Calculated properties

RbBS2O8 (space group P4/ncc) was studied in DFT-r2SCAN, where its average Bader volume per Rb atom equals 24.6 Å³, its average Bader volume per B atom equals 1.2 Å³, its average Bader volume per S atom equals 3.7 Å³ and its average Bader volume per O atom equals 16.1 Å³.